formula; symmetry; system; theory; remark; result
LiSbOSe; R3m; using the LiSbOS cell parameters; r²SCAN; -; harmonic average of the effective mass of holes over crystal directions 0.541 m₀
SrMg2Bi2; P-3m1; -; PBEsol+D3(BJ); -; harmonic average of the effective mass of holes over crystal directions 0.086 m₀
SiGe; R-3m; -; PW91; -; harmonic average of the effective mass of holes over crystal directions 0.082 m₀
CdZnS2; P3m1; -; LDA; -; harmonic average of the effective mass of holes over crystal directions 0.397 m₀
SnSi2O6; C2; -; PBEsol; doubtful; harmonic average of the effective mass of holes over crystal directions 3.030 m₀
MgCdZn2O4; R3m; +0.75% biaxial strain in the (0001) plane; PBE; -; "harmonic average of the effective mass of holes over crystal directions 0.580 m₀; strain energy 0.789 meV atom⁻¹; average in-plane stress (tensile positive) 1.412 GPa"
wurtzite BP; -; +0.5% biaxial strain parallel to (0001); LDA; -; "harmonic average of the effective mass of holes over crystal directions 0.374 m₀; strain energy 0.845 meV atom⁻¹; average in-plane stress (tensile positive) 2.377 GPa"
Sr3ZrTi2O9; P4/mmm; -; PBEsol; -; harmonic average of the effective mass of holes over crystal directions 1.401 m₀
Mo2Se3Te; P3m1; +1.5% biaxial strain parallel to (0001); LDA; -; "harmonic average of the effective mass of holes over crystal directions 0.994 m₀; strain energy 5.777 meV atom⁻¹; average in-plane stress (tensile positive) 3.076 GPa"
GaAlN2; Cm; +2% biaxial strain parallel to (001); PBE; -; "harmonic average of the effective mass of holes over crystal directions 0.592 m₀; strain energy 9.440 meV atom⁻¹; average in-plane stress (tensile positive) 6.695 GPa"
LaLuSi2O7; C2; -; PBE; doubtful; harmonic average of the effective mass of holes over crystal directions 1.991 m₀
Pb2Se2VO8Cl; P21; at p = 2 GPa; r²SCAN; -; harmonic average of the effective mass of holes over crystal directions 3.634 m₀